Calculated properties

| Compound | System | Theory | Remark | Result |
|---|---|---|---|---|
| Pt_3 on F-terminated TiN(111), F filling every site of the next N layer | lowest form found, including any reaction with the surface | RPBE | the same calculation in r2SCAN+rVV10 missed its lab check; it reacts with the surface, and a lower structure may well be missing; an idealized termination | energy per atom to break the cluster up completely into isolated adatoms on the surface 1.60 eV; energy per atom relative to the bulk metal 0.66 eV |
| perovskite BaTiO3 with 4 Na for Ba and 4 Ta for Ti in 8 formula units | one quasi-random cell, stress-free, space group Cc | r²SCAN+rVV10 | not checked against measurements | effective coordination number of Na 10.6; greatest distance of any Na atom from its ideal site 0.32 Å; mean distance between titanium and its coordinating neighbours 1.944 Å; shortest bond distance involving titanium 1.783 Å; effective coordination number of Ti 5.2; greatest distance of any Ti atom from its ideal site 0.19 Å |
| gallium zinc oxide (amorphous, 5 Ga per 1 Zn) | O atom (bonded to 3 Ga at 1.85 to 1.95 Å), defect-free, quenched sample 5 | DFT-r2SCAN | such values missed their lab check; a learned potential made the glass | C_Q(¹⁷O) 6.61 MHz; η (EFG) 0.23 |
| the reaction Ru(acac)3* → Ru(CH3C(O)CHC(CH2)O)(acac)2* + H* on Ru(0001) precovered with 5.7 CO per nm² | 1.59 nm² cell, acac: acetylacetonate | harmonic transition-state theory on RPBE//rev-vdW-DF2 | may be too fast, as any rise to the separated fragments isn't counted; the reactant is unbound in this method, so this means little | log10 of the forward rate constant in s⁻¹ at 200 °C 9.9; log10 of the forward rate constant in s⁻¹ at 300 °C 10.5; log10 of the forward rate constant in s⁻¹ at 400 °C 10.9 |